HISS gives W replacing In, plus added H, near the interface of an amorphous Al$_{2}$O$_{3}$ layer on amorphous In$_{3}$GaZn$_{2}$O$_{8}$ (2.5 Å into the a-In$_{3}$GaZn$_{2}$O$_{8}$ from interface 1) (remark: one site in one model; includes a wider rearrangement of the stack; not checked against measurements) a binding energy (positive if bound) relative to a free H atom (charge +2 before and after) of 2.79 eV.
transition-state theory on optB88-vdW//r2SCAN+rVV10 predicts that bis(ethylbenzene)molybdenum adsorbed on a-TiO$_{2}$ with an OH site density of 4.1 sites/nm² (10 Pa gas pressure, 1.46 nm² cell) (remark: not checked against measurements; an electron probably moves on adsorption; one patch of a glass that a learned potential made; the adsorbed molecule is an ion) has a log10 of the equilibrium fractional coverage by the intact molecule, ignoring reactions (250 °C) of 0.0.
r2SCAN ΔSCF predicts that an O atom (neighbours In at 2.04 Å (which has 6 O), In at 2.08 Å (6 O), In at 2.19 Å (6 O)) in amorphous In-Ga-Zn-O (In:Ga:Zn = 3:1:2) (no defects, quench #7) (remark: not checked against measurements; a learned potential made the glass) has a core-level O 1s binding-energy shift (relative to its element's mean in the defect-free film) of -0.39 eV.
r²SCAN gives Mn at the Σ3 (111)[1-10] symmetric tilt grain boundary in fcc Cu (one solute atom per 0.66 nm²) (remark: only its sign was checked against measurements) a Rice-Wang change in the work of separation per solute atom (negative if embrittling) (solute at its most stable site on either fracture surface) of -0.16 eV and a change in the work of separation per area (solute at its most stable site on either fracture surface) of -0.04 J/m².
ωB97M-V//ωB97X-D3(BJ) gives the gas-phase dissociation SiFCl2I⁻ → SiFClI⁻ + Cl (remark: not checked against measurements) a dissociation energy at 0 K of 2.72 eV.
a collision-limit estimate on ωB97M-V//PBE0-D3(BJ) predicts that the gas-phase reaction MoEt6 → MoEt5 + Et (remark: not checked against measurements; at the collision or kT/h limit) has a log10 of an upper bound on the high-pressure rate constant in s⁻¹ (300 °C) of 13.1.
rev-vdW-DF2//r2SCAN+rVV10 predicts that an inhibitor layer of hexafluoroacetylacetone (enol) (bound by Hhfac → C5HO2F6* + ½ H2) on clean (110) surface of tungsten (1.48 nm² surface unit cell) (remark: r2SCAN+rVV10 missed its lab check on layers' densities and losses) has a saturation coverage (until sites run out or further molecules gain over 2.0 eV less than the first) of 2.0 molecules per nm².
PBEsol on r2SCAN+rVV10 geometries gives a free-standing (100) film of 6 cation layers cut from polar orthorhombic (Pca21) HfO2 (polar axis c, 1×2 cell, bare, doped with 2 Y for Hf and 1 O vacancy per 51 Å² cell, dopants in the second cation layer) (remark: not checked against measurements) a solution energy (taking up bixbyite Y2O3 and giving off monoclinic HfO2) of 0.449 eV per Y and a change on doping in the vacuum-level step (face near the dopants minus far face) of -0.49 eV.
ωB97M-V/SMD//B3LYP-D4 gives the second transition state in the aqueous cleavage of the Si-O bond of Si(CH3)3-OSiH3 (a cluster model of a low-k organosilicate) by NH3 (3 further explicit waters, etchant at 1 mol/L, associative path; at this point: Si-O breaks) a Si-O Wiberg bond order (bond to the leaving group) of 0.08, an intrinsic atomic orbital charge on the central Si of 1.50 e and an intrinsic atomic orbital charge on the leaving O of -1.05 e.
harmonic transition-state theory on rev-vdW-DF2 gives decomposition of surface-bound cyclo[C(C(CH$_{2}$)$_{2}$)CHCHC(CH$_{3}$)CHCH] to adsorbed cyclo[C(C(CH$_{2}$)$_{2}$)CCHC(CH$_{3}$)CHCH] and adsorbed H over Ru(10$\bar{1}$5) (remark: this method missed its lab check on barriers) a log10 of the forward rate constant in s⁻¹ (200 °C) of 7.4, a log10 of the forward rate constant in s⁻¹ (300 °C) of 8.3, a log10 of the forward rate constant in s⁻¹ (400 °C) of 8.9 and a log10 of the backward rate constant in s⁻¹ (300 °C, per site at unit coverages) of 6.1.
transition-state theory on r2SCAN+rVV10 predicts that the reaction O-GaMe2* + NH2 → O-GaMe(CH2)* + NH3 (hydrogen abstraction by a radical; following O-H* + GaMe3 → O-GaMe2* + CH4; the grafted Ga is bonded to one O and one OH of the surface) on α-cristobalite SiO2(101) with 4.9 single silanols per nm² (1.63 nm² cell) (remark: not checked against measurements; a lower path may exist; depends by tenths of an eV on whether the radical is hydrogen-bonded; depends on whether the radical takes a hydrogen bond) has a log10 of the rate constant of crossing the barrier in s⁻¹ (from the adsorbed state, 300 °C) of 7.5 and a log10 of the rate constant of crossing the barrier in s⁻¹ (from the adsorbed state, 400 °C) of 8.2.
optB88-vdW//rev-vdW-DF2 predicts that the conversion of Mo(NH)F$_{2}$* and H* to Mo(NH)F* and HF* on the mixed Mo–N termination of β-Mo$_{2}$N(001) (remark: the same calculation in rev-vdW-DF2 missed its lab check) has an activation barrier from the separately adsorbed reactants of 1.54 eV.
HSE06 ΔSCF on r2SCAN geometries predicts that a Zn atom (with a share of the trapped electrons; neighbours O at 1.91, 2.01 and 2.04 Å; nearest metal Ga at 2.50 Å; 3.28 Å from the defect) at interstitial H (charge -1; as a hydroxyl; nearest metals Zn at 2.5 Å, Zn at 2.5 Å, Zn at 2.5 Å, Zn at 2.6 Å and Zn at 3.1 Å) in amorphous In-Ga-Zn-O (In:Ga:Zn = 1:1:4) (remark: not checked against measurements; a learned potential made the glass; metals trap two of the electrons, and in HSE06 such forms are almost never as stable as charge +1; without the cell's charged background, about 0.2 eV higher per unit of positive charge) has a core-level Zn 2p binding-energy shift (relative to its element's mean in the defect-free film) of -0.13 eV.
rev-vdW-DF2//r2SCAN+rVV10 predicts that the reaction Li(CO)2* + F* → Li vacancy + LiF(CO)2(g) at a top Li atom (originally bonded to 5 F) on (100)-oriented LiF surface (surface unit cell of 1.18 nm²) (remark: not checked against measurements; a state may be metastable) has a desorption energy of the etch product of 1.72 eV.
r2SCAN+rVV10 predicts that the reaction Mo(MeCp)(CO)2(NO) → C8H6MoNO3* + H* (by C-H scission; Mo(MeCp)(CO)2(NO) = dicarbonyl(methylcyclopentadienyl)(nitrosyl)molybdenum) on bare Co(0001) (0.84 nm² cell) (remark: other bonds change too) has a C-H distance at the transition state (a bond that the reaction breaks) of 1.64 Å and a lower bound on the transition state's imaginary frequency of 970 cm-1.
PBE0-D3(BJ) gives gaseous Ta(iBu)F4 a dipole moment of 2.26 D, a HOMO energy of -8.75 eV, a computed HOMO-LUMO gap of 6.59 eV, a zero-point energy of 340.8 kJ/mol, a standard entropy at 298 K of 467 J/(mol K) and a harmonic wavenumber of the strongest infrared band of 704 cm-1.
r2SCAN+rVV10 gives the band of the scissor of NH2 bonded to Si (7 modes per cell) at the reacting site before the step N-H* + MoCl5 → N-MoCl4* + HCl on β-Si$_{3}$N$_{4}$(0001) covered with NH$_{2}$ (6.0 nm⁻²) and NH (6.0 nm⁻²) (1.5 nm² supercell) (remark: such values missed their lab check in r2SCAN+rVV10) a harmonic wavenumber of the band's lowest mode of 1522 cm-1, a harmonic wavenumber of the band's highest mode of 1538 cm-1, a harmonic wavenumber (as seen by a field normal to the surface) of 1538 cm-1 and a harmonic wavenumber (as seen by a field parallel to the surface) of 1523 cm-1.
GGA-PBEsol predicts that rutile TiO2 with 1 La for Ti and 1 Ta for Ti in 16 formula units (lowest arrangement found, stress-free, space group P1, the ideal rutile cell's axes a ≤ b) (remark: not checked against measurements; the rutile cell is partly reconstructed; the rutile cell can't hold a distortion that may lower it; undoped rutile TiO2 comes out much too soft; includes local shifts around the defects) has a mean polar displacement of Ti along a of 0.097 Å, a mean polar displacement of Ti along b of 0.067 Å and a mean polar displacement of Ti along c of 0.028 Å.
r2SCAN with semicore states predicts that a Ga atom (bonded to 4 O at 1.78 to 1.87 Å) in amorphous InGaZnO4 (cooled at 270 K/ps) (defect-free, quenched sample 2) (remark: such values missed their lab check; a learned potential made the glass; the sign means little, as η is near 1) has a quadrupole coupling C_Q of ⁷¹Ga of -18.9 MHz.
ωB97M-V//ωB97X-D3(BJ) gives the gas-phase dissociation IrCp(CO)⁺ → IrCp⁺ + CO (remark: not checked against measurements) a dissociation energy at 0 K of 2.27 eV.
r2SCAN+rVV10 gives the reaction [C4H4N]* + MoO2Cl2 → Cl* + [C4H4N]MoO2Cl at a full inhibitor layer of pyrrole (bound by pyrrole + OH* → C4H4N* + H2O; 2.7 per nm²), less one molecule per cell, on amorphous Al2O3 with 7.2 OH per nm² (1.11 nm² cell) (remark: not checked against measurements; one patch of a glass that a learned potential made; the slab has a lower form) a reaction energy (from the separated reactants to the adsorbed products) of -0.03 eV and a reaction energy (from the separated reactants to the separated products) of 0.38 eV.
r2SCAN molecular dynamics gives one impact of a neutral 25 eV H atom on pristine molybdenum (110) surface (perpendicular incidence, nominal impact point 0.1 Å from the topmost Mo, incidence axis 0.10 Å from Mo in the top layer and 1.47 Å from Mo 2.1 Å below that layer, T$_{s}$ = 0 K, depth zero at the host's topmost atom and increasing into the bulk) (remark: one trajectory, not a mean; leaves out the loss to the electrons, which may be larger) a distance from the projectile to its nearest atom (at 0.1 fs) of 2.81 Å, a distance from the projectile to its nearest atom (at 1 fs) of 2.18 Å, a distance from the projectile to its nearest atom (at 1.9 fs) of 1.55 Å, a distance from the projectile to its nearest atom (at 2.8 fs) of 0.94 Å, a distance from the projectile to its nearest atom (at 3.4 fs) of 0.79 Å and a distance from the projectile to its nearest atom (at 4.3 fs) of 1.23 Å.
r²SCAN predicts that interstitial B in a stack of amorphous SiO$_{2}$ between Ru(0001) electrodes with 1.1 more O per nm² (1.4 Å from the terminating plane of the electrode at interface 1, density per area 10.5×10¹³ cm⁻²) (remark: one site in one model; not checked against measurements) has a formation energy at the electrode's Fermi level (against α-rhombohedral B) of -1.35 eV.
PBEsol on r2SCAN+rVV10 geometries predicts that O_N at the 180° (11$\bar{2}$0) domain wall in wurtzite AlN (inversion boundary with armchair structure, defects carrying charge +1, one in each 107 Å² of the wall plane) (remark: not checked against measurements; uncorrected for its images' field, which can attract the wall) has a binding energy to the wall (positive if they attract) of 0.109 eV and a size of its energy difference between the two domains of 0.000 eV.
ωB97M-V//PBE0-D3(BJ) predicts that the gas-phase reaction PH2(tBu) + HF → PH(tBu)F + H2 has a reaction enthalpy at 298 K of -16.7 kJ/mol, a Gibbs energy of reaction at 298 K and 1 bar of -12 kJ/mol, a Gibbs energy of reaction at 500 K and 1 bar of -8 kJ/mol and a Gibbs energy of reaction at 700 K and 1 bar of -5 kJ/mol.
optB88-vdW//rev-vdW-DF2 predicts that NiSi (101) [Pnma, No. 62] (outer planes as cut: Si/Si/Ni2/Ni at depths of 0.0/0.6/0.8/2.2 Å, axes: 5.2 × 3.4 × 5.6 Å) (remark: not checked against measurements) has a surface energy of 1.84 J/m².
B2GP-PLYP-D3(BJ)//ωB97X-D3(BJ) gives the gas-phase dissociative electron attachment e⁻ + SiCpF2 → SiCpF + F⁻ (remark: not checked against measurements) a thermochemical threshold energy at 0 K of 0.98 eV.
r²SCAN predicts that TiN [Fm$\bar{3}$m, No. 225] (relaxed [111] tensile loading at a fixed hydrostatic pressure of 8 GPa, with the pressurized crystal as the stress and strain reference) has a true tensile stress (at 1% tensile strain) of 4.78 GPa, a true tensile stress (at 2.5% tensile strain) of 11.8 GPa, a true tensile stress (at 5% tensile strain) of 23.1 GPa, a true tensile stress (at 7.5% tensile strain) of 34.1 GPa, a true tensile stress (at 10% tensile strain) of 44.8 GPa and a true tensile stress (at 12.5% tensile strain) of 54.9 GPa.
transition-state theory with Eckart tunneling on r2SCAN-D4//ωB97X-D3(BJ) gives the gas-phase reaction Hf(CH3)2Cp2 + cyclo[NHSiH2NHSiH2] → Hf(cyclo[NSiH2NHSiH2])(CH3)2Cp + CpH (second reactant: a molecular model of a silazane ring of two Si; surface modeled: silicon nitride) (remark: not checked against measurements; a structure keeps a stray imaginary mode) a log10 of the rate constant in cm³ molecule⁻¹ s⁻¹ (100 °C, high-pressure limit) of -30.3, a log10 of the rate constant in cm³ molecule⁻¹ s⁻¹ (200 °C, high-pressure limit) of -27.2, a log10 of the rate constant in cm³ molecule⁻¹ s⁻¹ (300 °C, high-pressure limit) of -25.2 and a log10 of the rate constant in cm³ molecule⁻¹ s⁻¹ (400 °C, high-pressure limit) of -23.7.
r2SCAN-D4//ωB97X-D3(BJ) gives gaseous Ir(EtCp)(CO) (name: carbonyl(ethylcyclopentadienyl)iridium) (remark: the singlet is spin-contaminated, so the true gap may differ much; a ground state's spin is unsure) an electronic energy of the singlet relative to the triplet of 0.08 eV.
B3LYP-D4/C-PCM gives the third transition state in the aqueous cleavage of the Si-O bond of SiH(OH)2-OSiH3 (a cluster model of hydrogen silsesquioxane) by H3PO4 (3 further explicit waters, etchant at 1 mol/L, associative path; at this point: Si-O breaks) a Si-O distance (bond to the leaving group) of 2.354 Å and a magnitude of the imaginary frequency of 89 cm-1.
LDA predicts that the polar Pca2₁ phase of HfO$_{2}$ with 6.25 cat.% Si (-2% biaxially strained (001) film, disorder represented by a single Hf$_{30}$Si$_{2}$O$_{64}$ SQS, concerted polarization flip, polar and spacer layers exchanging roles) (remark: the same calculation in r2SCAN+rVV10 missed its lab check; real films switch at far lower fields) has an intrinsic coercive field from the path's steepest slope (forward) of 12.5 MV/cm and an intrinsic coercive field from the path's steepest slope (backward) of 12.5 MV/cm.